According to r2SCAN, from the Fermi surface, Nb$_5$Pd$_4$P$_4$ in #87 has a mean plasma frequency of 2.59 eV.